Simulation summary

Formula & Symmetry & System & Functional & Result \\
\hline
TaMo2 & Fd-3m & on the lattice of TaCr2 & DFT (r2SCAN) & mean distance to the nearest neighbour 2.577 Å; mean distance from the Mo site to its 6 nearest neighbours 2.437 Å \\
hexagonal GaAuHf & P$\bar{6}$2m & - & optB88-vdW & density of states within about 0.2 eV of the Fermi level 0.605 states/eV per atom \\